Calculated properties

formula	symmetry	case	method	remark	result
the gas-phase abstraction Ru(CH2CHCHCH2)(PhEt) + CH3 → Ru(cyclo[C(CHCH3)CHCHCHCHCH])(CH2CHCHCH2) + CH4	-	PhEt: ethylbenzene	PBE0-D3(BJ)//ωB97X-D3(BJ)	the same calculation in ωB97M-V missed its lab check on activation energies	activation enthalpy at 298 K relative to the separated reactants on the doublet surface 23.8 kJ mol⁻¹
gas-phase reaction CH3NHCN → CH2NCN + H2	-	-	optB88-vdW//PBE0-D3(BJ)	not checked against measurements	molar enthalpy of reaction at 298 K 102.8 kJ mol⁻¹
GaN	-	point defect Ca_{Ga}, most stable geometry for each charge state	HSEsol	not checked against measurements	P_min (q = +1, EF at VBM), lowest principal value of the elastic dipole tensor Pij (P > 0 for expansion) 11.7 eV; middle eigenvalue of the elastic dipole tensor, charge state +1, EF at the valence band maximum (positive for lattice expansion) 16.9 eV; maximum principal elastic dipole, charge +1, EF − E_VBM = 0 (positive for expansion) 16.9 eV
HfO2/SiO2 gate stack on Si(110)	-	O atom (bonded to 2 Si at 1.60 to 1.61 Å with an angle of 141°; 2.6 Å into the amorphous SiO2 from the SiO2/HfO2 interface nearest the channel's lower face) in a stack	r2SCAN ΔSCF on HSE06 geometries	atoms' shifts narrowly missed their lab check; one small model of the interface	O 1s core-level shift (CLS) from the average BE inside the amorphous SiO2 covering the channel's upper face -0.31 eV
Zr adatom on freestanding 1H-MoS2 (monolayer) with a triple S-column vacancy around one ring	-	relaxed adsorption geometry	r2SCAN+rVV10	this method missed its lab check	distance of the atom from the monolayer mid-plane 1.79 Å
amorphous indium gallium zinc oxide with an atomic ratio of In:Ga:Zn = 2:1:2	-	O atom (of a hydroxyl; neighbours Zn at 2.01 Å (which has 5 O), In at 2.25 Å (4 O); H at 0.981 Å; 0.98 Å from the defect) at interstitial H (charge -1; as a hydroxyl; nearest metals Zn at 2.4 Å, Zn at 2.4 Å, Zn at 2.6 Å, In at 2.9 Å and In at 3.0 Å)	HSE06 on r2SCAN geometries	such values missed their lab check; a learned potential made the glass; it may ionize in a larger cell; metals trap two of the electrons, and in HSE06 such forms are almost never as stable as charge +1; includes a lasting rearrangement of the glass; the sign means little, as η is near 1	¹⁷O NMR quadrupolar coupling parameter C_Q 5.85 MHz; asymmetry parameter η of the electric field gradient tensor 0.99
Pt2Al3	P-3m1	point defect Cl_{i}	RPBE	not checked against measurements; a host atom left its site as it relaxed	relative formation energy of Cl (most stable site = 0) under extreme Pt-rich conditions, at which a native defect forms at no energy cost 0.36 eV; relative formation energy of Cl (most stable site = 0) under extreme Al-rich conditions, at which a native defect forms at no energy cost 2.15 eV; formation energy above that of the most favorable Cl site, for chemical potentials at the middle of their allowed range 0.98 eV
an extra Al atom in amorphous SiO2 with one OH group to six Si	-	mean over cells' lowest sites	HSE06 on r2SCAN geometries	not checked against measurements; the glass is a bond-switching model	(+3/+1) defect level above the top of the valence band 1.84 eV
layered hexagonal (held flat) GaN with Ca on 8.33% of the cation sites and Zr on 8.33% of the cation sites	-	stress-free, one quasi-random Ga40Ca4Zr4N48 cell	HSE06 on r2SCAN+rVV10 geometries	not checked against measurements	relative energy (wurtzite phase = 0) 345.4 meV per formula unit
Si0.5Ge0.5(100)-(2×1), with one F on each dimer atom	-	etch step F2(g) → F (on a further Ge) + F (on its neighbour Si and the site's own Ge), with the surface's Si-Ge (the named bond) parted (the first reaction of F2 near the Ge-Si back bond of (*Si)2(*SiF)GeF), at a site where one Si atom starts bonded to Si at 2.35, Ge at 2.39, Ge at 2.40, Ge at 2.40 Å, 1.22 nm² cell	transition-state theory on RPBE//r2SCAN+rVV10	r2SCAN+rVV10 missed its lab check on barriers; another bond may react more easily; one random arrangement of the alloy	log10(rate/s⁻¹) per free site, from the gas at 1 Torr and 25 °C -2.1; log10(rate/s⁻¹) per free site, from the gas at 1 Torr and 250 °C 0.2; log10(rate/s⁻¹) per free site, from the gas at 1 Torr and 600 °C 1.5
gas-phase dissociative ionization e⁻ + SbH2(iPr) → SbH(iPr)⁺ (rearranged) + H + 2 e⁻	-	-	ωB97M-V//ωB97X-D3(BJ)	not checked against measurements	thermochemical onset at 0 K 10.38 eV
wurtzite GaN with Sc on 41.7% of the cation sites	-	(0001) film at -2% biaxial strain, one quasi-random Ga28Sc20N48 cell	r2SCAN+rVV10	not checked against measurements	lattice constant a 3.266 Å; unit-cell edge c 5.305 Å
SiO2/Si3N4 interface	-	N atom (bonded to 3 Si at 1.69 to 1.78 Å; 2.9 Å from the defect's centre; 6.5 Å into the amorphous Si3N4 from the interface) at an N vacancy (charge -1; 4.6 Å into the amorphous Si3N4 from the interface) in a stack	r2SCAN ΔSCF on HSE06 geometries	atoms' shifts narrowly missed their lab check; one small model of the interface	N 1s binding energy shift relative to the average inside the defect-free amorphous Si3N4 -1.34 eV
vacant O site near the boundary between a nitrided SiO2 film and the polar faces of the 4H polytype of SiC	-	Si-face 4H-SiC(0001) with nitrided SiO2, site bonded to 2 Si in the amorphous SiO2, 5.5 Å from interface 1	TASK	one site in one model; shallow levels aren't counted	q (stable for all EF in the 4H-SiC gap) 0.00 e
low-density amorphous InGaZnO4 (4.75 g/cm³)	-	O atom (bonded to 3 Ga; 2.68 Å from the defect) at interstitial H (charge -1; as H on metal; nearest metals Ga at 1.6 Å, In at 2.3 Å, Zn at 2.7 Å, Ga at 3.0 Å and Ga at 3.0 Å)	HSE06 on r2SCAN geometries	such values missed their lab check; a learned potential made the glass; usually not the lowest form at this charge; includes a lasting rearrangement of the glass	¹⁷O NMR quadrupolar coupling parameter C_Q 3.17 MHz
monoclinic HfO2	P2_1/c	Sn_{Hf}–V_{O} complex, 3-fold Hf-coordinated O site, mean distance 2.08 Å, total magnetic moment 0 μB for q = +2 and 1 μB for q = +1, metastable configuration for q = +1	HISS	one charge is never the lowest (negative U); such values missed their lab check	vertical emission energy for radiative electron capture at charge state +2 0.85 eV; vertical photoionisation energy for electron release from charge state +1 4.26 eV
LiNbO3-type LiTaO3	-	point defect Mo_{Li}	DFT-r2SCAN	-	net atomic charge of Mo from Bader analysis, defect charge state +5 2.89 e; net atomic charge of Mo from Bader analysis, defect charge state +4 2.62 e; net atomic charge of Mo from Bader analysis, defect charge state +3 2.31 e; net atomic charge of Mo from Bader analysis, defect charge state +2 1.95 e; net atomic charge of Mo from Bader analysis, defect charge state +1 1.69 e; net atomic charge of Mo from Bader analysis, defect charge state -1 1.19 e
pristine W(110)	-	Si atom (in SiH; bonded to H, and to 4 W of the surface) of reacted SiH2Cl2 (split into SiH2 (on W) and 2 × Cl (on W)), θ = 0.88 nm⁻²	r2SCAN ΔSCF on r2SCAN+rVV10 geometries	not checked against measurements; other products may be lower	work-function-corrected Si 2p3/2 BE shift (adsorbate-free surface Φ added) relative to Si coordinated by 2 H and 2 Cl in gas-phase SiH2Cl2 -4.59 eV; ΔE_initial(Si 2p3/2) relative to Si bonded to 2 H and 2 Cl in SiH2Cl2(g), after adding the work function Φ of the adsorbate-free surface -0.98 eV; final-state (screening) part of the Si 2p3/2 shift (relative to Si bonded to 2 H and 2 Cl in gaseous SiH2Cl2, after adding the adsorbate-free surface's work function) -3.61 eV
reaction Ni(CH2CHCH2)Cp(g) + AlI3(g) → NiAl(s) + 8/5 CpH(g) + 13/10 I2(g) + 2/5 HI(g)	-	-	ωB97M(2) with measured sublimation enthalpies and rev-vdW-DF2's formation energy of the solid	the same calculation in ωB97M-V missed its lab check	ΔH(298 K) of reaction 2.92 eV
Sc-substituted wurtzite AlN (25% cation-site substitution)	-	film orientation (0001), 0% biaxial strain, single quasi-random Al36Sc12N48 supercell, mono-domain	DFT (LDA)	not checked against measurements	e33 2.50 C/m²; e31 -0.79 C/m²; e15 -0.29 C/m²; e31,f -2.27 C/m²
intermediate in the aqueous cleavage of the Si-Si bond of Si(OH)3-SiH3 (a cluster model of silicon) by acid hydrolysis with H3O⁺	-	3 further explicit waters, etchant at 1 mol/L, associative path; at this point: adduct	ωB97M-V/SMD//B3LYP-D4	-	Wiberg bond index (WBI) for the Si-Si bond to the departing group 0.90; IAO atomic charge at the Si centre 1.50 e; IAO charge on the leaving Si 0.31 e
amorphous indium gallium zinc oxide with an atomic ratio of In:Ga:Zn = 4:1:1	-	O atom (bonded to 1 In, 1 Ga and 2 Zn; 3.80 Å from the defect) at an O vacancy holding one H (charge +1; as H on metal; the missing O was bonded to 2 In, 1 Ga and 1 Zn; nearest metals In at 2.1 Å, Ga at 2.1 Å, In at 2.2 Å, Zn at 2.4 Å and Zn at 3.4 Å)	HSE06 on r2SCAN geometries	such values missed their lab check; a learned potential made the glass	¹⁷O NMR quadrupolar coupling parameter C_Q 2.29 MHz
PtAl2	Fm-3m	fluorite-type structure, in tension along [111], other stresses relaxed	DFT-PBEsol	past the first instability in r2SCAN	true stress in tension at 32.5% strain 17.3 GPa; true stress in tension at 35% strain 17.0 GPa; true stress in tension at 37.5% strain 15.6 GPa
Ga/Ta co-doped tetragonal ZrO2 (P42/nmc) with 12.5% Ga and 12.5% Ta on the cation sites	-	zero pressure, one Zr24Ga4Ta4O64 SQS	r2SCAN+rVV10	not checked against measurements; the tetragonal cell is distorted, and is tetragonal only on average	mean high-frequency relative permittivity 5.03